crystal & space group & system & functional & remark & result \\
\hline
Si in place of Hf at the 180° domain wall on (100) in polar orthorhombic (Pca21) HfO2 & - & with the tetragonal pattern kept and the polar layers in register, charge 0, defect at (0.5, 0, 0.5) of the non-polar parent's cell, one defect per 51 Å² of wall, wall moving with oxygen staying in its cation tetrahedron & HSE06 on r2SCAN+rVV10 geometries & not checked against measurements; the wall slides freely from some places; the fixed cell favours places midway through a step; depends on the cell's width; a well on the path isn't counted & overall DW propagation barrier across the defect site (easier direction) 1.546 eV; overall energy barrier for the domain wall to pass the defect, harder direction 1.546 eV \\
cubic PtAl2 & #225 & 0.2 at.% excess Al & r2SCAN + transition-state theory with r2SCAN vibrations & this method missed its lab check on diffusion in compounds; a lower path may exist & activation energy for net-transport (non-tracer) diffusion of whole formula units at 300 °C 3.90 eV; log10 of the mass-transport (not tracer) diffusion coefficient of whole formula units in cm²/s at 100 °C -49.1; log10 of the mass-transport (not tracer) diffusion coefficient of whole formula units in cm²/s at 300 °C -33.8; log10 of the mass-transport (not tracer) diffusion coefficient of whole formula units in cm²/s at 400 °C -28.5; Arrhenius prefactor of the formula-unit diffusivity for net mass transport, non-tracer 3 cm²/s; V_a of D_f.u. (net-transport diffusivity of whole formula units, not tracer) -0.51 atomic volumes \\
single rhodium adatom at a close-packed step of Mo(110) & - & - & transition-state theory on RPBE with r2SCAN+rVV10's prefactor & the same calculation in r2SCAN+rVV10 missed its lab check on barriers & Γ_hop per path on the terrace at 25 °C 12 s⁻¹; Γ_hop per path on the terrace at 100 °C 2100 s⁻¹; Γ_hop per path on the terrace at 250 °C 750000 s⁻¹; Γ_hop per path on the terrace at 400 °C 2e+07 s⁻¹ \\
scandium-doped tetragonal Hf0.25Zr0.75O2 (space group P42/nmc) with Sc on 6.25% of its cation sites and compensating vacancies on 1.56% of its O sites & - & stress-free, one quasi-random Zr23Hf7Sc2O63 cell & LDA & not checked against measurements & theoretical band gap (counting any defect levels) 3.91 eV \\